Computed values

We ran HSE03 on a two-dimensional (2D) nanosheet of BCInO and found that its calculated smallest direct gap is 1.782 eV.
We ran SCAN on ordered Sc$_{0.5}$In$_{0.5}$N in Pmm2 (remark: doubtful) and found that its hole effective mass (harmonic mean over directions) is 0.777 m0.
When Ga$_{6}$LaPd in P4/mmm is calculated with r²SCAN (remark: doubtful: it includes the strain energy of another functional's geometry), the ΔH$_{f}$ is -0.58 eV per atom.
When Ag$_{2}$CeMg$_{4}$Pt in R-3m is calculated with GGA-PBE, the calculated energy band gap is 0.00 eV.
We ran GGA-PBE on PbFCl-type OSZr (+2% (001) biaxial strain, out-of-plane dimension fixed) (remark: without LO-TO splitting) and found that its highest optical phonon frequency at Γ is 518 cm^-1.
We ran HSE06@PBE on a two-dimensional (2D) nanosheet of GeMgO$_{4}$Sn$_{2}$ (uniaxially strained by +1.6% along a shortest lattice vector, transverse dimensions unchanged) and found that its calculated smallest direct gap is 3.355 eV.
We ran GGA-PBEsol on ordered GaSb$_{0.75}$P$_{0.25}$ in P-43m and found that its Hill shear modulus is 34.00 GPa, its Young's modulus E in the Hill approximation is 85.09 GPa, its second-order elastic constant C$_{11}$ is 89.72 GPa, its second-order elastic constant C$_{12}$ is 40.74 GPa, its second-order elastic constant C$_{44}$ is 42.35 GPa and its isotropic Poisson ratio (VRH) is 0.252.
We ran r²SCAN on Mn$_{2}$NiPt in P4/mmm (remark: not the ground state) and found that its calculated energy band gap is 0.00 eV.
We ran GGA-PBEsol on AgLiNbO$_{6}$Ta in R3 (uniaxial strain ε = +1% along [0001]) and found that its calculated energy band gap is 2.22 eV.
We ran GGA-PBE on Ba$_{2}$O$_{7}$Ta$_{2}$ in Fd-3m (constrained to the Sr$_{2}$Ta$_{2}$O$_{7}$ lattice) and found that its CBM effective mass is 0.75 m0.
We ran GGA-PBE on Ni2AsI in R3m and found that its average volume per atom is 22.2 A^3/atom.
We ran SevenNet-0 (machine-learned potential) on Al2NP in P3m1 and found that its average volume per atom is 14.9 A^3/atom.